Formula  System  Theory  Result
gaseous SnMe3F  -  PBE0-D3(BJ)  Sn-C distance (centre to ligand) 2.132 Å; Sn-F distance (centre to ligand) 1.945 Å; intrinsic atomic orbital charge on the central Sn 1.47 e; Bader charge on the central Sn 1.84 e
gaseous SnMe3(O2CH)  -  PBE0-D3(BJ)  Sn-C distance (centre to ligand) 2.129 Å; shortest Sn-O distance (centre to ligand) 2.074 Å; longest Sn-O distance (centre to ligand) 2.865 Å; intrinsic atomic orbital charge on the central Sn 1.36 e; Bader charge on the central Sn 1.79 e
gaseous SnEt3  name: triethyltin  ωB97X-D3(BJ)  Sn-C distance (center to ligand) 2.167 Å; smallest C-Sn-C angle 106 degrees; largest C-Sn-C angle 108 degrees
gaseous SnMe(OH)3  name: trihydroxo(methyl)tin  ωB97X-D3(BJ)  Sn-C distance 2.101 Å; Sn-O distance (center to ligand) 1.958 Å; C-Sn-O angle 113 degrees; O-Sn-O angle 106 degrees
gaseous SnMe3(NC4H8)⁺  doublet, cation of: trimethyl(pyrrolidino)tin  ωB97X-D3(BJ)  Sn-C distance (center to ligand) 2.111 Å; Sn-N distance 2.183 Å; smallest C-Sn-C angle 117 degrees; largest C-Sn-C angle 118 degrees; smallest C-Sn-N angle 100 degrees; largest C-Sn-N angle 101 degrees
gaseous Sn(tBu)(NMe2)⁺  doublet, cation of: (tert-butyl)(dimethylamido)tin  ωB97X-D3(BJ)  Sn-C distance (center to ligand) 2.500 Å; Sn-N distance 1.974 Å; C-Sn-N angle 108 degrees
gaseous Sn(CF3)Cl3  -  PBE0-D3(BJ)  Sn-C distance (centre to ligand) 2.210 Å; Sn-Cl distance (centre to ligand) 2.296 Å; intrinsic atomic orbital charge on the central Sn 1.22 e; Bader charge on the central Sn 1.95 e
gaseous SnMe  name: methyltin  ωB97X-D3(BJ)  Sn-C distance 2.180 Å
gaseous SnEt2Cl2⁻  doublet, anion of: dichlorodiethyltin  ωB97X-D3(BJ)  Sn-C distance (center to ligand) 2.168 Å; Sn-Cl distance (center to ligand) 2.577 Å; C-Sn-C angle 105 degrees; smallest C-Sn-Cl angle 95 degrees; largest C-Sn-Cl angle 96 degrees; Cl-Sn-Cl angle 162 degrees
gaseous SnMe2F⁺  singlet, cation of: fluorodimethyltin  ωB97X-D3(BJ)  Sn-C distance (center to ligand) 2.088 Å; Sn-F distance 1.885 Å; C-Sn-C angle 145 degrees; C-Sn-F angle 108 degrees
gaseous SnMe3(SiMe3)  name: trimethyl(trimethylsilyl)tin  ωB97X-D3(BJ)  Sn-C distance (center to ligand) 2.142 Å; Sn-Si distance 2.535 Å; C-Sn-C angle 107 degrees; C-Sn-Si angle 112 degrees
gaseous SnMe(NH2)3  -  PBE0-D3(BJ)  Sn-C distance (centre to ligand) 2.133 Å; shortest Sn-N distance (centre to ligand) 2.021 Å; longest Sn-N distance (centre to ligand) 2.032 Å; intrinsic atomic orbital charge on the central Sn 1.47 e; Bader charge on the central Sn 2.02 e